{"compound": "wurtzite-phase GaN(0001) capacitor with IrO₂-terminated SrIrO₃(001) top and bottom electrodes shorted together", "system": "8 cation planes thick, cubic perovskite SrIrO3 strained to fit the film, single domain", "method": "r2SCAN+rVV10", "remark": "not checked against measurements; an electrode reconstructed; an interface reacted", "out-of-plane zero-field polarization of the structure at the film center, relative to the layered hexagonal phase [μC/cm²]": 133.3, "out-of-plane strain ε33 at the film's midplane (reference: bulk at the same in-plane lattice) [%]": -0.1}
{"compound": "short-circuited CoSi₂(001)/Hf₀.₅Zr₀.₅O₂(001)/CoSi₂(001) capacitor with a ferroelectric Pca2_1 film and Si-terminated electrodes", "system": "8 cation planes thick, ordered alloy, fluorite-type CoSi2 strained to fit the film, abrupt single-domain model, polarization counted from cubic fluorite, with 1/2 O added for each outermost cation at its top interface, polarized away from the top interface", "method": "r2SCAN+rVV10", "remark": "not checked against measurements; the electrode is strained by up to 5.1%", "out-of-plane polarization change ΔPz from cubic fluorite to the film-center structure at zero field [μC/cm²]": 45.5, "electric displacement field at the center of the film [μC/cm²]": 43.3, "out-of-plane strain ε33 at the film's midplane (reference: bulk at the same in-plane lattice) [%]": 0.2}
{"compound": "(001)-oriented polar orthorhombic HfO₂ (space group Pca2_1) between short-circuited (110)-oriented chromium electrodes", "system": "8 cation planes thick, bcc Cr strained to fit the film, abrupt single-domain model, polarization counted from cubic fluorite", "method": "r2SCAN+rVV10", "remark": "not checked against measurements; the electrode is strained by up to 5.4%", "out-of-plane polarization change ΔPz from cubic fluorite to the film-center structure at zero field [μC/cm²]": 55.7, "out-of-plane strain ε33 at the film's midplane (reference: bulk at the same in-plane lattice) [%]": -0.1}
{"compound": "shorted SrVO₃(001)/PbZr₀.₅Ti₀.₅O₃(001)/SrVO₃(001) MFM stack (tetragonal P4mm ferroelectric, SrO electrode termination)", "system": "17 cation planes thick, ending in (Zr,Ti)O2, ordered alloy, cubic perovskite SrVO3 strained to fit the film, abrupt single-domain model", "method": "r2SCAN+rVV10", "remark": "not checked against measurements; carriers spilled into the film in r2SCAN+rVV10, so barriers and fields reflect a pinned band edge, not the interface", "out-of-plane zero-field polarization of the structure at the film center [μC/cm²]": 68.2}